PBE+D3(BJ) gives HfTiS4 (P2/m) (+0.75% shear strain between [010] and [001]) (remark: without LO-TO splitting) a highest zone-center phonon of 347 cm⁻¹.
PET-MAD-S 1.6 (machine-learned potential) predicts that In2Ga4PAs5 (Pm) has a bulk modulus of 61 GPa.
DFT-PBEsol predicts that ordered Cd0.5Zn0.5S (P3m1) (-1% uniaxial strain parallel to [0001]) has a volume of 21.7 Å³ per atom.
DFT-PBEsol predicts that hexagonal lanthanum bromide (P6_3/m) (+1.2% biaxial strain parallel to (0001)) has a lattice constant a of 8.016 Å, a lattice constant c of 4.399 Å, a density of 5.137 g/cm³, a mean distance to the nearest neighbour of 3.054 Å, a shortest distance from Br to its first shell of neighbours of 3.054 Å and a longest distance from Br to its first shell of neighbours of 3.172 Å. As measured, unstrained LaBr3 (P63/m) has a density of 5.1 g/cm³. As measured, unstrained LaBr3 (Y(OH)3 type, P63/m) has a = 7.97, c = 4.51 Å.
BLYP predicts that α′-Ag3In (Pm-3m) (remark: doubtful) has a density of states within about 0.2 eV of the Fermi level of 0.333 states/eV per atom.
PET-OMat-S (machine-learned potential) predicts that Cu4Fe5Pt (P4/mmm) has a bulk modulus of 159 GPa.
PET-MAD-S 1.6 (machine-learned potential) predicts that Hg3S2Se (I-4m2) (using the Cd3S2Se cell parameters) has a shear modulus (Hill average) of 10.36 GPa, a Young's modulus (Hill average) of 29.38 GPa, an elastic constant C11 of 79.09 GPa, an elastic constant C12 of 43.87 GPa, an elastic constant C13 of 56.38 GPa and an elastic constant C33 of 65.94 GPa.
DFT-PBE gives ordered Ge1.5Si1.5N4 (R-3m) (+1.2% uniaxial strain parallel to [0001]) a calculated smallest direct gap of 2.650 eV.
DFT-PBEsol predicts that ordered Ge0.75Sn0.25 (P-4m2) has a formation energy of 0.04 eV per atom.
RPBE predicts that tetragonal zirconia ([001] axis strained by +2.4%, remaining dimensions unchanged) has a lowest optical phonon at the zone centre (negative if imaginary) of 48.34 cm⁻¹.
rev-vdW-DF2 gives ReSe4V (P-6m2) a lattice constant a of 3.337 Å, a lattice constant c of 12.35 Å, a density of 7.713 g/cm³, a mean distance to the nearest neighbour of 2.508 Å, a shortest distance from V to its first shell of neighbours of 2.489 Å and a longest distance from V to its first shell of neighbours of 2.489 Å.
DFT-PBE gives Al4SSeTe2 (Pm) a formation energy of -0.50 eV per atom.
Stillinger-Weber (force field) gives ordered HgSe0.5Te0.5 (R3m) a volume of 30.8 Å³ per atom.
GFN1-xTB (tight binding) predicts that AlGaIn2N4 (Pm) (shear strain of +5.4% between the [001] and [010] directions) has an energy relative to the unstrained cell of 5.087 meV/atom and a shear stress of 2.049 GPa.
DFT-PBE predicts that LiS2Ta (P6_3/mmc) has a lowest optical phonon at the zone centre (negative if imaginary) of -160.6 cm⁻¹.
PET-OMat-S (machine-learned potential) gives Ag4BiIn (R3) a lowest optical phonon at the zone centre (negative if imaginary) of 12.21 cm⁻¹.